Relaxed structures from a DFT study of a free-standing (010) film of 6 cation layers cut from polar orthorhombic (Pca21) HfO2; polar axis c, 2×1 cell, bare, doped with 2 La for Hf and 1 O vacancy per 53 Å² cell

They can include metastable forms, forms that only their symmetry keeps from distorting, and reference structures, such as a clean host or a free molecule. Many lattices were held, and may come from another functional. Learned potentials proposed many of the starting structures, and made any amorphous part.

A film (22 Hf, 2 La and 47 O atoms), relaxed in r2SCAN+rVV10:
71
Lattice="10.0762 0 0 0 5.2247 0 0 0 29" pbc="T T F"
O 9.61 3.37 7.007
O 2.388 3.37 7.071
O 7.386 1.166 7.227
O 4.581 1.05 7.416
Hf 0.892 4.314 8.005
Hf 8.641 2.231 8.273
Hf 3.628 2.51 8.303
Hf 6.135 0.325 8.462
O 9.833 0.621 8.857
O 4.933 3.903 9.173
O 7.501 3.914 9.17
O 2.364 4.098 9.504
O 2.443 1.446 9.588
O 10.049 3.261 9.573
O 7.486 1.278 9.875
O 4.993 1.408 9.877
Hf 8.842 4.941 10.582
Hf 3.674 5.185 10.619
Hf 6.232 2.866 10.68
Hf 1.512 2.737 10.879
O 0.559 4.592 11.63
O 5.56 4.625 11.599
O 8.027 3.354 11.657
O 3.204 3.472 11.76
O 2.893 0.928 12.242
O 8.15 0.665 12.366
O 0.426 1.939 12.354
O 5.641 1.998 12.459
Hf 6.327 0.188 13.303
Hf 8.743 2.444 13.333
Hf 1.172 0.204 13.366
Hf 3.792 2.471 13.434
O 10.021 3.864 14.314
O 2.479 4.034 14.27
O 5.023 3.887 14.351
O 7.536 4.029 14.363
O 5.013 1.219 14.734
O 10.025 1.261 14.707
O 2.474 1.399 14.725
O 7.542 1.383 14.747
Hf 6.316 2.806 15.649
Hf 1.167 2.826 15.695
Hf 3.712 5.069 15.67
Hf 8.832 5.088 15.763
O 2.983 3.294 16.596
O 0.619 4.612 16.643
O 8.091 3.314 16.699
O 5.424 4.357 16.829
O 5.689 1.803 17.301
O 0.38 1.906 17.331
O 3.123 0.627 17.437
O 8.071 0.625 17.511
Hf 3.985 2.609 18.18
Hf 1.302 0.404 18.409
Hf 8.69 2.424 18.437
Hf 6.189 0.141 18.455
O 10.013 3.977 19.12
O 2.38 2.097 19.265
O 7.376 3.863 19.421
O 4.697 4.065 19.447
O 4.97 1.368 19.6
O 10.01 1.328 19.793
O 7.46 1.309 19.905
Hf 8.805 5.004 20.338
O 2.034 4.886 20.41
Hf 3.845 0.349 20.879
La 1.279 2.829 21.129
La 5.907 2.836 21.283
O 3.569 2.08 21.82
O 9.294 4 21.889
O 5.296 4.863 21.993

A film (22 Hf, 2 La and 47 O atoms), relaxed in r2SCAN+rVV10:
71
Lattice="10.0762 0 0 0 5.2247 0 0 0 29" pbc="T T F"
O 9.635 3.419 7.021
O 2.412 3.433 7.078
O 7.408 1.221 7.237
O 4.602 1.104 7.418
Hf 0.913 4.367 8.02
Hf 8.664 2.282 8.287
Hf 3.648 2.564 8.306
Hf 6.154 0.378 8.467
O 9.853 0.671 8.872
O 4.951 3.958 9.176
O 7.522 3.965 9.179
O 2.383 4.146 9.516
O 2.461 1.5 9.59
O 10.069 3.312 9.589
O 7.505 1.326 9.887
O 5.013 1.465 9.875
Hf 3.692 0.019 10.621
Hf 8.86 4.991 10.597
Hf 6.253 2.92 10.682
Hf 1.531 2.785 10.893
O 0.578 4.648 11.641
O 5.579 4.677 11.601
O 8.047 3.401 11.669
O 3.206 3.548 11.778
O 2.905 0.996 12.234
O 8.173 0.715 12.388
O 0.445 1.996 12.377
O 5.646 2.041 12.447
Hf 6.336 0.248 13.312
Hf 1.195 0.264 13.374
Hf 3.823 2.544 13.432
Hf 8.758 2.5 13.353
O 10.053 3.917 14.322
O 5.049 3.951 14.33
O 2.504 4.111 14.314
O 7.543 4.066 14.355
O 5.038 1.319 14.746
O 2.504 1.477 14.702
O 10.056 1.315 14.754
O 7.544 1.444 14.754
Hf 1.233 2.871 15.691
Hf 6.308 2.875 15.707
Hf 8.801 5.127 15.722
Hf 3.77 5.155 15.681
O 3.078 3.386 16.648
O 8.144 3.353 16.684
O 0.562 4.618 16.68
O 5.607 4.621 16.674
O 3.092 0.781 17.353
O 0.538 2.014 17.401
O 5.613 2.014 17.437
O 8.144 0.739 17.471
Hf 3.799 2.6 18.346
Hf 1.249 0.282 18.38
Hf 6.225 0.268 18.397
Hf 8.834 2.516 18.413
O 4.997 4.033 19.305
O 7.487 4.002 19.271
O 2.468 4.088 19.343
O 10.049 3.949 19.42
O 2.537 1.547 19.554
O 0.026 1.296 19.831
O 7.548 1.443 19.818
O 5.013 1.253 19.889
Hf 8.721 5.102 20.394
Hf 3.575 5.184 20.596
La 6.166 2.959 21.117
La 1.564 2.636 21.277
O 3.957 3.544 21.717
O 2.184 0.583 21.903
O 8.022 4.262 21.979

A film (22 Hf, 2 La and 47 O atoms), relaxed in r2SCAN+rVV10:
71
Lattice="10.0762 0 0 0 5.2247 0 0 0 29" pbc="T T F"
O 9.643 3.326 7.009
O 2.416 3.285 7.088
O 7.408 1.123 7.23
O 4.599 0.975 7.432
Hf 0.933 4.259 8.008
Hf 8.675 2.179 8.27
Hf 3.66 2.442 8.327
Hf 6.168 0.263 8.466
O 9.876 0.575 8.855
O 4.971 3.835 9.186
O 7.54 3.862 9.167
O 2.407 4.048 9.513
O 2.487 1.394 9.638
O 0.006 3.216 9.573
O 7.527 1.222 9.873
O 5.035 1.34 9.882
Hf 8.882 4.893 10.584
Hf 3.716 5.125 10.644
Hf 6.274 2.806 10.681
Hf 1.527 2.7 10.889
O 8.074 3.296 11.648
O 0.603 4.542 11.641
O 5.599 4.558 11.609
O 3.218 3.409 11.788
O 2.976 0.823 12.308
O 8.192 0.61 12.36
O 0.486 1.855 12.367
O 5.667 1.935 12.443
Hf 6.373 0.146 13.304
Hf 8.79 2.405 13.329
Hf 1.229 0.133 13.394
Hf 3.85 2.418 13.445
O 0.007 3.795 14.261
O 5.08 3.817 14.365
O 2.543 3.956 14.367
O 7.569 3.98 14.353
O 0.001 1.219 14.739
O 7.572 1.372 14.704
O 5.084 1.208 14.755
O 2.542 1.362 14.766
Hf 1.211 2.744 15.703
Hf 3.855 5.032 15.663
Hf 8.796 5.056 15.72
Hf 6.387 2.765 15.755
O 0.569 4.532 16.525
O 8.221 3.282 16.684
O 5.66 4.535 16.676
O 2.891 3.498 16.896
O 3.309 0.799 17.333
O 8.086 0.737 17.375
O 0.589 1.811 17.48
O 5.632 2.004 17.498
Hf 1.583 5.152 18.151
Hf 6.264 0.223 18.407
Hf 8.918 2.445 18.449
Hf 3.771 2.47 18.493
O 7.602 3.926 19.23
O 0.092 4.137 19.161
O 5.056 4.019 19.381
O 2.255 1.372 19.539
O 2.637 3.943 19.501
O 7.503 1.358 19.702
O 4.938 1.375 19.93
Hf 6.342 2.885 20.396
O 9.696 2.012 20.534
Hf 1.385 2.896 20.742
La 8.92 5.04 21.057
La 3.371 0.21 21.373
O 1.082 4.619 21.737
O 6.953 3.874 21.92
O 2.799 2.257 21.991

A film (22 Hf, 2 La and 47 O atoms), relaxed in r2SCAN+rVV10:
71
Lattice="10.0762 0 0 0 5.2247 0 0 0 29.5" pbc="T T F"
O 9.724 3.517 7.007
O 2.488 3.579 7.042
O 7.479 1.333 7.209
O 4.674 1.22 7.354
Hf 0.993 4.467 8.014
Hf 8.732 2.393 8.26
Hf 3.701 2.657 8.257
Hf 6.205 0.49 8.421
O 9.921 0.776 8.83
O 5.009 4.061 9.074
O 7.6 4.077 9.141
O 2.494 1.591 9.532
O 2.439 4.214 9.508
O 0.054 3.412 9.608
O 5.047 1.577 9.82
O 7.567 1.446 9.858
Hf 8.974 5.106 10.538
Hf 3.719 0.12 10.587
Hf 6.3 3.037 10.589
Hf 1.637 2.864 10.927
O 5.609 4.811 11.452
O 0.655 4.802 11.64
O 3.341 3.626 11.742
O 8.029 3.654 11.708
O 2.848 1.141 12.141
O 8.346 0.937 12.301
O 5.793 2.214 12.381
O 0.527 2.221 12.476
Hf 6.539 0.301 13.062
Hf 1.238 0.419 13.399
Hf 3.935 2.512 13.397
Hf 8.759 2.672 13.357
O 4.887 0.767 14.126
O 2.562 4.168 14.212
O 10.028 4.155 14.339
O 7.484 4.17 14.394
O 7.443 1.564 14.644
O 10.005 1.48 14.774
O 2.581 1.587 14.813
O 5 3.509 14.785
Hf 1.309 3.078 15.552
Hf 8.665 0.067 15.678
Hf 4.059 5.097 15.76
Hf 6.369 2.717 16.055
O 5.083 1.36 16.821
O 2.494 4.269 16.801
O 0.001 4.332 16.896
O 7.725 3.887 16.996
O 8.094 1.374 17.215
O 0.979 1.887 17.187
O 5.146 4.016 17.213
Hf 9.29 2.806 18.212
Hf 1.159 0.179 18.313
La 6.528 0.056 18.745
La 3.647 2.875 18.655
O 2.936 0.46 19.052
O 0.881 3.627 19.236
O 10.011 1.281 19.527
O 8.198 3.685 19.703
O 5.03 1.424 19.839
O 5.249 3.975 20.277
Hf 3.674 0.127 21.035
O 7.467 1.003 21.011
Hf 1.104 2.525 21.025
O 2.868 3.428 20.963
Hf 5.948 2.276 21.457
Hf 8.393 4.504 21.526
O 1.904 0.846 21.619
O 10.016 3.579 22.15
O 4.747 1.096 22.411
O 7.064 3.585 22.493

A film (22 Hf, 2 La and 47 O atoms), relaxed in r2SCAN+rVV10:
71
Lattice="10.0762 0 0 0 5.2247 0 0 0 29.4" pbc="T T F"
O 2.486 3.627 7.034
O 9.725 3.551 7.005
O 7.475 1.371 7.203
O 4.671 1.257 7.339
Hf 0.99 4.504 8.014
Hf 3.696 2.692 8.242
Hf 8.729 2.43 8.255
Hf 6.197 0.528 8.411
O 9.916 0.812 8.824
O 5.004 4.097 9.052
O 7.599 4.114 9.134
O 2.487 1.628 9.518
O 2.436 4.245 9.507
O 0.047 3.447 9.609
O 5.039 1.617 9.804
O 7.564 1.483 9.853
Hf 8.971 5.145 10.534
Hf 3.711 0.159 10.578
Hf 6.296 3.076 10.572
Hf 1.634 2.898 10.928
O 5.605 4.849 11.422
O 0.646 4.845 11.635
O 8.009 3.714 11.719
O 3.327 3.677 11.753
O 2.82 1.19 12.115
O 8.353 0.989 12.3
O 5.795 2.248 12.359
O 0.514 2.274 12.483
Hf 6.547 0.324 13.038
Hf 1.218 0.476 13.391
Hf 3.949 2.537 13.378
Hf 8.735 2.721 13.367
O 4.849 0.753 14.035
O 2.547 4.222 14.241
O 10.024 4.205 14.342
O 7.481 4.216 14.394
O 7.405 1.605 14.643
O 9.992 1.542 14.791
O 2.558 1.638 14.782
O 5.014 3.505 14.764
Hf 1.303 3.125 15.554
Hf 8.653 0.115 15.671
Hf 4.036 5.118 15.686
Hf 6.34 2.728 16.12
O 4.939 1.419 16.718
O 2.507 4.337 16.863
O 0.01 4.398 16.899
O 7.742 3.926 17.016
O 5.142 4.111 17.144
O 8.093 1.414 17.189
O 1.002 1.948 17.209
Hf 9.27 2.864 18.209
Hf 1.209 0.217 18.288
La 6.544 0.045 18.724
La 3.736 2.924 18.652
O 5.868 2.159 19.129
O 2.957 0.629 19.247
O 0.815 3.726 19.261
O 10.006 1.306 19.487
O 8.222 3.738 19.77
O 5.067 4.238 20.319
O 7.557 1.074 21.011
Hf 0.993 2.485 21.009
O 2.755 3.363 20.974
Hf 6.116 2.492 21.134
Hf 3.401 0.069 21.166
Hf 8.487 4.617 21.544
O 1.659 0.8 21.782
O 4.69 1.398 21.867
O 10.009 3.535 22.209
O 7.061 3.716 22.395

A film (22 Hf, 2 La and 47 O atoms), relaxed in r2SCAN+rVV10:
71
Lattice="10.0762 0 0 0 5.2247 0 0 0 29.4" pbc="T T F"
O 2.36 3.439 7.014
O 9.582 3.364 6.986
O 7.368 1.159 7.189
O 4.561 1.082 7.345
Hf 0.85 4.319 7.992
Hf 3.585 2.533 8.225
Hf 8.608 2.232 8.251
Hf 6.093 0.343 8.41
O 9.78 0.611 8.843
O 4.885 3.927 9.115
O 7.458 3.92 9.141
O 2.38 1.441 9.468
O 2.323 4.06 9.475
O 10.004 3.243 9.553
O 7.429 1.285 9.845
O 4.937 1.438 9.812
Hf 3.605 5.218 10.537
Hf 6.182 2.886 10.62
Hf 8.795 4.94 10.563
Hf 1.474 2.695 10.858
O 7.954 3.354 11.641
O 0.494 4.566 11.586
O 5.469 4.628 11.563
O 3.036 3.625 11.805
O 2.785 1.061 12.063
O 0.329 1.886 12.298
O 8.079 0.654 12.353
O 5.534 2.005 12.38
Hf 1.142 0.179 13.316
Hf 6.245 0.236 13.253
Hf 8.714 2.472 13.299
Hf 3.742 2.562 13.354
O 9.995 3.883 14.237
O 4.957 3.959 14.325
O 7.44 4.011 14.342
O 2.442 4.074 14.412
O 2.41 1.479 14.476
O 4.94 1.309 14.7
O 7.445 1.468 14.658
O 10.033 1.236 14.764
Hf 8.757 5.061 15.548
Hf 6.151 2.839 15.655
Hf 3.631 5.22 15.691
Hf 1.334 2.642 15.911
O 10.016 4.086 16.822
O 2.802 1.348 16.907
O 7.543 3.766 16.922
O 5.161 4.411 16.864
O 2.559 3.926 16.977
O 8.195 1.038 17.122
O 5.639 1.754 17.34
O 0.458 1.831 17.549
Hf 6.66 0.155 18.131
Hf 8.845 2.727 18.191
La 3.947 2.822 18.493
La 1.256 5.194 18.54
O 7.476 1.736 19.434
O 7.981 4.302 19.414
O 5.374 4.552 19.705
O 2.747 1.277 19.751
O 0.145 3.351 19.763
O 2.763 3.885 20.507
Hf 6.577 3.125 20.576
O 0.169 0.894 20.744
O 5.105 1.869 20.893
Hf 3.811 0.333 21.087
Hf 9.295 4.473 21.221
Hf 1.503 2.383 21.272
O 7.547 3.89 22.05
O 2.688 1.212 22.38
O 0.422 3.533 22.414

A film (22 Hf, 2 La and 47 O atoms), relaxed in r2SCAN+rVV10:
71
Lattice="10.0762 0 0 0 5.2247 0 0 0 29.5" pbc="T T F"
O 9.865 3.38 7.015
O 2.638 3.412 7.071
O 7.622 1.203 7.228
O 4.814 1.072 7.406
Hf 1.136 4.34 8.013
Hf 8.885 2.254 8.28
Hf 3.865 2.533 8.3
Hf 6.37 0.345 8.45
O 10.075 0.644 8.86
O 5.167 3.927 9.168
O 7.744 3.937 9.155
O 2.596 4.119 9.512
O 2.675 1.479 9.59
O 0.21 3.291 9.588
O 7.726 1.286 9.882
O 5.232 1.426 9.859
Hf 9.086 4.959 10.589
Hf 3.899 5.219 10.611
Hf 6.479 2.882 10.661
Hf 1.742 2.761 10.903
O 8.28 3.373 11.638
O 0.796 4.641 11.647
O 5.764 4.633 11.603
O 3.417 3.529 11.774
O 3.103 0.979 12.225
O 8.386 0.696 12.408
O 0.647 1.998 12.394
O 5.894 2.033 12.411
Hf 6.559 0.156 13.287
Hf 1.418 0.266 13.373
Hf 4.077 2.514 13.405
Hf 8.918 2.461 13.368
O 7.719 3.949 14.253
O 2.691 4.004 14.325
O 0.166 3.963 14.357
O 5.234 1.143 14.548
O 5.215 3.85 14.521
O 0.2 1.304 14.75
O 2.747 1.463 14.729
O 7.7 1.392 14.851
Hf 8.908 5.04 15.594
Hf 1.47 2.857 15.678
Hf 3.992 5.132 15.715
Hf 6.223 2.537 16.011
O 7.616 4.032 16.849
O 4.741 1.333 16.945
O 0.019 3.753 16.946
O 2.4 4.391 16.881
O 5.002 3.912 17.055
O 9.393 1.001 17.212
O 1.898 1.741 17.367
O 7.07 1.82 17.704
Hf 0.897 0.142 18.17
Hf 8.8 2.71 18.244
La 3.608 2.78 18.545
La 6.324 5.133 18.621
O 0.103 1.72 19.485
O 9.672 4.282 19.465
O 2.202 4.539 19.737
O 4.839 1.255 19.8
O 7.449 3.33 19.848
Hf 1 3.113 20.619
O 4.817 3.864 20.551
O 7.408 0.868 20.827
O 2.48 1.858 20.916
Hf 3.765 0.313 21.129
Hf 6.075 2.361 21.332
Hf 8.362 4.451 21.303
O 0.045 3.868 22.109
O 4.875 1.194 22.43
O 7.149 3.511 22.485

A film (22 Hf, 2 La and 47 O atoms), relaxed in r2SCAN+rVV10:
71
Lattice="10.0762 0 0 0 5.2247 0 0 0 29.5" pbc="T T F"
O 9.654 3.46 7.016
O 2.433 3.481 7.068
O 7.437 1.272 7.23
O 4.625 1.162 7.406
Hf 0.935 4.412 8.009
Hf 8.69 2.33 8.288
Hf 3.662 2.611 8.303
Hf 6.177 0.431 8.452
O 9.873 0.712 8.866
O 4.974 4.014 9.144
O 7.552 4.016 9.174
O 2.39 4.2 9.504
O 2.47 1.546 9.587
O 0.024 3.353 9.589
O 7.529 1.375 9.889
O 5.033 1.512 9.86
Hf 3.717 0.058 10.597
Hf 8.896 5.035 10.582
Hf 6.265 2.972 10.662
Hf 1.574 2.838 10.912
O 3.387 3.49 11.625
O 0.609 4.679 11.644
O 5.618 4.755 11.573
O 8.074 3.457 11.663
O 2.919 1.006 12.245
O 8.214 0.753 12.403
O 0.455 2.034 12.385
O 5.748 2.133 12.441
Hf 6.36 0.271 13.269
Hf 8.763 2.537 13.328
Hf 1.24 0.281 13.381
Hf 3.843 2.556 13.407
O 2.334 3.857 13.937
O 10.004 4.001 14.414
O 7.509 4.082 14.365
O 4.985 4.004 14.463
O 5.065 1.303 14.58
O 2.567 1.335 14.821
O 0.017 1.35 14.783
O 7.575 1.481 14.78
Hf 1.329 2.91 15.567
Hf 6.225 2.835 15.69
Hf 8.794 5.192 15.676
Hf 4.043 0.124 16.017
O 2.985 3.582 16.375
O 7.859 3.663 16.845
O 5.408 1.486 16.998
O 0.3 4.409 16.993
O 5.351 4.113 17.08
O 8.415 1.073 17.403
O 0.905 2.016 17.439
O 3.018 0.537 17.741
Hf 9.189 2.808 18.149
La 3.8 2.746 18.404
La 6.703 0.024 18.577
Hf 1.171 0.315 18.591
O 9.923 4.176 19.58
O 5.087 1.207 19.714
O 9.987 1.573 19.716
O 7.618 3.192 19.744
O 2.357 4.198 19.883
O 2.432 1.47 20.294
O 5 3.775 20.456
Hf 1.062 2.898 20.698
Hf 3.911 0.178 20.882
O 7.474 0.7 20.962
Hf 6.147 2.236 21.307
Hf 8.458 4.272 21.322
O 0.12 3.669 22.196
O 4.745 1.196 22.305
O 7.234 3.352 22.484

A film (22 Hf, 2 La and 47 O atoms), relaxed in r2SCAN+rVV10:
71
Lattice="10.0762 0 0 0 5.2247 0 0 0 29.2" pbc="T T F"
O 9.537 3.51 7.002
O 2.313 3.586 7.035
O 7.32 1.303 7.199
O 4.513 1.226 7.352
Hf 0.802 4.464 8.013
Hf 3.535 2.671 8.242
Hf 8.559 2.375 8.263
Hf 6.042 0.481 8.415
O 9.732 0.757 8.86
O 4.835 4.065 9.127
O 7.406 4.06 9.149
O 2.331 1.587 9.491
O 2.275 4.207 9.5
O 9.954 3.391 9.572
O 4.886 1.57 9.82
O 7.376 1.424 9.851
Hf 3.555 0.136 10.562
Hf 6.131 3.02 10.627
Hf 8.742 5.084 10.579
Hf 1.422 2.844 10.88
O 0.429 4.707 11.625
O 5.402 4.751 11.581
O 7.894 3.5 11.65
O 2.966 3.78 11.849
O 2.729 1.207 12.087
O 0.267 2.032 12.303
O 8.02 0.803 12.355
O 5.479 2.129 12.382
Hf 1.103 0.348 13.334
Hf 6.2 0.349 13.268
Hf 8.651 2.612 13.312
Hf 3.718 2.705 13.369
O 9.981 3.983 14.298
O 4.935 4.063 14.366
O 7.408 4.152 14.352
O 2.351 1.694 14.506
O 2.412 4.296 14.459
O 4.886 1.397 14.691
O 9.96 1.367 14.745
O 7.382 1.6 14.66
Hf 8.662 0.015 15.6
Hf 6.094 2.923 15.715
Hf 3.627 0.124 15.768
Hf 1.214 2.914 15.794
O 10 4.329 16.83
O 7.51 3.85 16.912
O 4.954 4.314 16.932
O 2.814 1.478 16.986
O 2.507 3.991 17.026
O 8.098 1.197 17.147
O 5.411 1.832 17.32
O 0.443 2.016 17.44
Hf 8.854 2.867 18.043
Hf 3.837 2.851 18.186
La 1.246 0.192 18.627
La 6.564 0.239 18.583
O 9.296 4.284 19.545
O 3.421 1.316 19.624
O 5.319 3.636 19.561
O 7.726 2.196 19.696
O 2.688 3.832 19.79
O 0.538 1.722 20.341
O 5.823 0.639 21.039
Hf 3.993 4.999 20.967
Hf 6.115 2.582 21.142
Hf 9.335 3.085 21.147
Hf 2.283 2.382 21.337
O 4.261 3.192 21.91
O 2.804 0.687 22.183
O 7.643 3.141 22.198
O 0.87 3.481 22.184

A film (22 Hf, 2 La and 47 O atoms), relaxed in r2SCAN+rVV10:
71
Lattice="10.0762 0 0 0 5.2247 0 0 0 29.3" pbc="T T F"
O 9.909 3.348 7.027
O 2.595 3.49 7.007
O 4.696 0.921 7.122
O 7.383 1.266 7.111
Hf 8.751 2.241 8.102
Hf 3.658 2.27 8.085
Hf 1.153 4.324 8.117
Hf 6.16 0.238 8.233
O 9.766 0.541 8.541
O 2.438 0.828 8.994
O 4.939 3.774 9.004
O 7.503 3.834 9.006
O 2.469 3.448 9.523
O 4.989 1.242 9.681
O 10.026 3.256 9.672
O 7.537 1.211 9.761
Hf 8.887 4.971 10.344
Hf 6.255 2.746 10.42
Hf 3.587 4.941 10.448
Hf 1.441 2.28 10.859
O 0.603 0.384 10.967
O 5.256 4.206 11.597
O 2.983 1.182 11.74
O 7.816 3.578 11.677
O 2.63 3.774 11.944
O 5.987 1.642 12.171
O 8.48 0.627 12.33
O 0.316 2.682 12.493
Hf 6.578 5.124 12.97
La 1.036 5.08 13.192
Hf 8.536 2.419 13.285
La 4.093 2.556 13.306
O 6.686 3.365 14.112
O 4.873 0.185 14.237
O 9.271 3.978 14.511
O 7.462 1.024 14.729
O 2.519 1.255 14.669
O 9.946 1.375 14.887
O 2.265 3.892 15.045
Hf 3.676 5.191 15.811
Hf 1.279 2.374 15.884
Hf 6.559 2.51 15.908
Hf 8.932 5.197 16.018
O 4.703 3.323 16.181
O 7.246 4.231 16.778
O 5.289 1.034 16.978
O 9.994 3.546 16.973
O 2.663 1.437 17.17
O 7.837 1.566 17.328
O 0.239 0.942 17.526
O 2.896 4.207 17.795
Hf 4.137 2.583 18.082
Hf 6.591 0.189 18.416
Hf 9.303 2.49 18.555
Hf 1.761 0.281 18.802
O 5.43 3.85 19.147
O 8.039 4.01 19.222
O 5.189 1.318 19.483
O 0.429 4.041 19.491
O 2.785 1.968 19.662
O 7.792 1.388 19.89
O 0.272 1.481 20.179
Hf 6.508 2.853 20.609
O 2.736 4.654 20.645
Hf 9.006 5.023 20.772
Hf 1.457 3.095 21.131
Hf 3.86 1.06 21.197
O 7.332 4.332 21.613
O 5.405 2.028 21.972
O 0.082 4.106 22.077
O 2.55 1.958 22.293

A film (22 Hf, 2 La and 47 O atoms), relaxed in r2SCAN+rVV10:
71
Lattice="10.0762 0 0 0 5.2247 0 0 0 29.1" pbc="T T F"
O 10.001 3.53 7.014
O 2.69 3.696 7.011
O 4.788 1.118 7.132
O 7.498 1.446 7.08
Hf 8.848 2.42 8.1
Hf 3.777 2.492 8.081
Hf 1.217 4.502 8.12
Hf 6.287 0.445 8.229
O 9.872 0.729 8.553
O 5.062 3.972 8.995
O 7.616 4.034 8.991
O 2.539 1.079 9.072
O 2.579 3.681 9.522
O 0.081 3.403 9.647
O 7.617 1.403 9.726
O 5.098 1.471 9.665
Hf 3.797 5.118 10.4
Hf 8.923 5.121 10.376
Hf 6.38 2.94 10.481
Hf 1.584 2.346 10.731
O 0.658 0.507 10.989
O 5.574 4.647 11.461
O 8.071 3.587 11.618
O 3.111 1.261 11.792
O 3.052 3.797 11.904
O 8.318 0.844 12.258
O 5.777 2.061 12.265
O 0.597 2.808 12.423
Hf 6.509 0.225 13.062
La 1.348 5.113 13.139
Hf 3.947 2.572 13.26
Hf 8.87 2.59 13.303
O 5.23 3.94 14.301
O 7.604 4.066 14.309
O 9.99 1.197 14.544
O 2.775 1.316 14.453
O 5.209 1.252 14.492
O 7.593 1.411 14.639
O 2.822 3.89 14.706
O 10.013 3.88 14.717
Hf 3.985 0.052 15.589
Hf 6.382 2.736 15.583
Hf 8.782 5.199 15.645
La 1.308 2.477 15.888
O 8.162 3.167 16.674
O 5.345 1.481 17.013
O 5.137 4.006 16.956
O 2.843 0.936 17.148
O 7.675 0.559 17.339
O 0.078 0.844 17.278
O 2.393 3.701 17.668
Hf 3.938 2.486 18.173
Hf 8.659 2.092 18.364
Hf 6.066 5.142 18.428
Hf 1.448 0.017 18.596
O 10.027 3.66 19.063
O 7.432 3.625 19.152
O 4.819 1.107 19.483
O 2.444 1.664 19.524
O 4.874 3.718 19.602
O 7.378 1.129 19.845
O 9.957 1.08 19.932
O 2.229 4.376 20.423
Hf 8.616 4.678 20.528
Hf 6.12 2.58 20.76
Hf 1.042 2.715 20.818
Hf 3.446 0.696 21.098
O 7.063 4.043 21.632
O 9.78 3.746 21.773
O 4.978 1.593 21.997
O 2.101 1.663 22.089

A film (22 Hf, 2 La and 47 O atoms), relaxed in r2SCAN+rVV10:
71
Lattice="10.0762 0 0 0 5.2247 0 0 0 29" pbc="T T F"
O 5.001 1.365 6.997
O 7.801 1.424 6.998
O 2.758 3.776 7.023
O 10.045 3.85 7.003
Hf 8.943 2.62 8.039
Hf 6.424 0.55 8.112
Hf 3.906 2.581 8.055
Hf 1.385 4.651 8.134
O 0.108 1.111 8.895
O 2.666 1.058 8.901
O 5.147 4.087 8.888
O 7.707 4.148 8.871
O 5.187 1.545 9.55
O 7.685 1.509 9.559
O 0.158 3.646 9.551
O 2.659 3.701 9.604
Hf 3.905 0.006 10.394
Hf 1.405 2.201 10.423
Hf 6.435 2.995 10.402
Hf 8.945 5.207 10.364
O 0.679 0.463 11.348
O 5.719 4.737 11.315
O 3.155 1.65 11.45
O 8.2 3.552 11.398
O 8.22 0.914 12.028
O 5.756 2.155 12.147
O 3.203 4.316 12.11
O 0.751 3.054 12.166
Hf 8.968 2.584 13.049
Hf 6.455 0.31 13.055
Hf 3.923 2.644 13.113
Hf 1.446 4.923 13.1
O 7.741 4.07 14.021
O 0.073 1.081 14.125
O 2.684 1.157 14.111
O 5.191 4.132 14.133
O 0.111 3.907 14.343
O 5.125 1.364 14.366
O 7.744 1.37 14.404
O 2.737 3.814 14.584
Hf 3.946 0.064 15.413
Hf 8.897 5.155 15.378
La 1.224 2.405 15.715
La 6.5 2.752 15.699
O 8.854 3.181 16.487
O 4.788 3.977 16.922
O 7.52 0.584 17.018
O 2.648 0.863 16.985
O 5.076 1.312 16.959
O 10.072 0.702 17.08
O 2.16 3.565 17.58
Hf 3.762 2.423 18.081
Hf 8.701 2.003 18.166
Hf 5.907 5.099 18.281
Hf 1.356 5.17 18.456
O 7.308 3.502 18.76
O 9.92 3.577 19.021
O 4.682 1.023 19.399
O 2.321 1.579 19.438
O 4.775 3.627 19.487
O 7.286 1.004 19.631
O 9.861 1.014 19.741
O 2.146 4.292 20.313
Hf 8.524 4.572 20.293
Hf 6.009 2.423 20.568
Hf 0.937 2.674 20.734
Hf 3.327 0.622 21.015
O 6.996 3.892 21.361
O 9.687 3.764 21.642
O 4.894 1.508 21.881
O 1.987 1.599 22.003
